compound  space group  theory  remark  result
Ta$_8$Ni$_7$B$_6$  R$\bar{3}$  r²SCAN  the magnetic order is undecided  largest atomic moment 0.52 μB; magnetisation 0.13 T; size of the spin polarisation at Fermi level 2 %; lead of parallel spins over the best other order 0.2 meV per magnetic atom
Fe8Co5B2  I41/amd  r²SCAN  -  largest atomic moment 3.10 μB; magnetisation 2.27 T; size of the spin polarisation at Fermi level 20 %; lead of parallel spins over the best other order 6 meV per magnetic atom
TiV  Pm$\bar{3}$m  r²SCAN  -  largest atomic moment 2.21 μB; magnetisation 0.00 T; size of the spin polarisation at Fermi level 0.00 %; lead of parallel spins over the best other order -285 meV per magnetic atom
Sc$_2$B$_2$O  Amm2  r²SCAN  the magnetic order is undecided  largest atomic moment 0.15 μB; magnetisation 0.10 T; size of the spin polarisation at Fermi level 24 %
Mn$_2$FeB$_2$  I$\bar{4}$m2  r²SCAN  -  largest atomic moment 2.63 μB; magnetisation 1.75 T; size of the spin polarisation at Fermi level 7 %; lead of parallel spins over the best other order 16 meV per magnetic atom
K$_2$Fe$_2$SiO$_6$  P4$_3$  r²SCAN+U  -  largest atomic moment 3.70 μB; magnetisation 0.00 T; lead of parallel spins over the best other order -210 meV per magnetic atom
Ru3ZnGaAl  P4mm  r²SCAN  -  largest atomic moment 0.58 μB; magnetisation 0.00 T; size of the spin polarisation at Fermi level 0.00 %; lead of parallel spins over the best other order -5 meV per magnetic atom
Ti$_8$Ga$_4$N  P4/mbm  r²SCAN  the magnetic order is undecided  largest atomic moment 0.18 μB; magnetisation 0.05 T; size of the spin polarisation at Fermi level 20 %; lead of parallel spins over the best other order 0.9 meV per magnetic atom
Y$_3$Ga$_2$Te$_2$  P$\bar{6}$m2  r²SCAN+rVV10  the magnetic order is undecided  largest atomic moment 0.28 μB; magnetisation 0.00 T; size of the spin polarisation at Fermi level 0.00 %; lead of parallel spins over the best other order -1 meV per magnetic atom
HfTa$_3$Ni$_3$Al$_5$  Cm  r²SCAN  the magnetic order is undecided  largest atomic moment 0.39 μB; magnetisation 0.14 T; size of the spin polarisation at Fermi level 30 %; lead of parallel spins over the best other order 3 meV per magnetic atom
Ta$_2$Ni$_3$Zn  P6$_3$/mmc  r²SCAN  the magnetic order is undecided  largest atomic moment 0.37 μB; magnetisation 0.26 T; size of the spin polarisation at Fermi level 18 %; lead of parallel spins over the best other order 4 meV per magnetic atom
Sc$_4$VCr$_7$B$_8$C$_4$  Amm2  r²SCAN  the magnetic order is undecided  largest atomic moment 0.87 μB; magnetisation 0.02 T; size of the spin polarisation at Fermi level 6 %; lead of parallel spins over the best other order -3 meV per magnetic atom
Ta$_4$Ni$_3$B$_2$  P$\bar{6}$2m  r²SCAN  the magnetic order is undecided  largest atomic moment 0.11 μB; magnetisation 0.05 T; size of the spin polarisation at Fermi level 7 %; lead of parallel spins over the best other order 0.0 meV per magnetic atom
Cr$_5$B$_6$  Cmmm  r²SCAN  -  largest atomic moment 1.64 μB; magnetisation 0.00 T; size of the spin polarisation at Fermi level 0.00 %; lead of parallel spins over the best other order -65 meV per magnetic atom
HfTi$_3$Fe$_4$Sb$_4$  P$\bar{4}$3m  r²SCAN  -  largest atomic moment 1.94 μB; magnetisation 0.21 T; size of the spin polarisation at Fermi level 93 %